Simulation summary

Sc₂Co₅IrB₄ (space group Cmmm); HSE03; computed band gap Eg 0.0 eV
HgSnF₆ (space group R3̄), cell parameters taken from HgPbF₆; rSCAN; computed band gap Eg 3.1 eV